Calculated properties

VO (R-3m) / HSE06 / density of states within about 0.2 eV of the Fermi level: 0.517 states/eV per atom / mean Fermi velocity: 6.093 10⁵ m/s
Ti4IrAu (P4/mmm), (110) surface, 8.6 Å film / r²SCAN+SOC / density of states within about 0.2 eV of the Fermi level: 0.971 states/eV per atom
La2AsSb (110) (P4/mmm), film thickness 12.6 Å / HSE06 / density of states within about 0.2 eV of the Fermi level: 0.035 states/eV per atom
Sc4PtIn3 (110) (P4/mmm), film thickness 4.6 Å / BEEF-vdW (remark: doubtful) / density of states within about 0.2 eV of the Fermi level: 0.846 states/eV per atom
V5Cr4 (I4/mmm) / PBEsol / density of states within about 0.2 eV of the Fermi level: 0.955 states/eV per atom
Mg2Ag3In (11-20) (P-3m1), film thickness 7.0 Å / HSE06 (remark: doubtful) / density of states within about 0.2 eV of the Fermi level: 0.382 states/eV per atom
Rh2AsBi (010) (P21/c), film thickness 9.8 Å / PBEsol / density of states within about 0.2 eV of the Fermi level: 0.425 states/eV per atom
MoPtPdNi (P4mm) / HISS+SOC / density of states within about 0.2 eV of the Fermi level: 0.485 states/eV per atom / mean Fermi velocity: 6.314 10⁵ m/s
La2AuGe, (110) film, about 10 Å thick (on the ordered crystal's own axes), with Lu for the outermost La / HSE06 / density of states within about 0.2 eV of the Fermi level: 0.671 states/eV per atom
Sc2SbSe (11-20) (P-6m2), film thickness 9.8 Å / PBEsol / density of states within about 0.2 eV of the Fermi level: 0.496 states/eV per atom
Pd3Cu (0001) (P63/mmc), film thickness 11.1 Å / PBEsol+SOC / density of states within about 0.2 eV of the Fermi level: 1.261 states/eV per atom
Sc2O (100) (I41/amd), film thickness 10.9 Å / vdW-DF-cx / density of states within about 0.2 eV of the Fermi level: 0.771 states/eV per atom
KAg2 (P63/mmc), (10-10) surface, 9.9 Å film / HSE06 / density of states within about 0.2 eV of the Fermi level: 0.296 states/eV per atom
TiVRuSn (F-43m), (110) surface, 6.7 Å film / LDA / density of states within about 0.2 eV of the Fermi level: 1.097 states/eV per atom / spin polarisation near the Fermi level: 27.07 % / largest spin moment on one atom: 1.967 μB
MgLa2Co2 (C2/m) / r2SCAN / density of states within about 0.2 eV of the Fermi level: 0.633 states/eV per atom
TiPt2Cu (110) (P4/mmm), film thickness 11.4 Å / TM / density of states within about 0.2 eV of the Fermi level: 0.376 states/eV per atom
BaSr2Cu, (11-20) film, about 9 Å thick (on the ordered crystal's own axes) / PBEsol / density of states within about 0.2 eV of the Fermi level: 1.390 states/eV per atom
VMo3, thin (010)-oriented layer, ~9 Å slab cut parallel to {110} of the cubic parent structure, with Ta occupying the outermost V sites / vdW-DF3-opt2 / density of states within about 0.2 eV of the Fermi level: 0.730 states/eV per atom
Co3Cu (11-20) (R-3m), film thickness 7.4 Å / PBEsol / density of states within about 0.2 eV of the Fermi level: 1.026 states/eV per atom / spin polarisation near the Fermi level: -67.70 % / largest spin moment on one atom: 1.855 μB
Hf3Zr2N4 (C2/m), (110) surface, 6.0 Å film / PBEsol / density of states within about 0.2 eV of the Fermi level: 0.585 states/eV per atom
TiNbMo2N4 (11-20) (P-6m2), film thickness 7.1 Å / vdW-DF-cx / density of states within about 0.2 eV of the Fermi level: 0.539 states/eV per atom
LaYNi2Ge4 (Amm2), (110) surface, 5.9 Å film / PBEsol / density of states within about 0.2 eV of the Fermi level: 0.514 states/eV per atom
LaNb2O6 (110) (C2/m), film thickness 3.7 Å / r2SCAN / density of states within about 0.2 eV of the Fermi level: 0.469 states/eV per atom
Sc5S2 (C2/c), (001) surface, 6.2 Å film / HSE06 / density of states within about 0.2 eV of the Fermi level: 0.761 states/eV per atom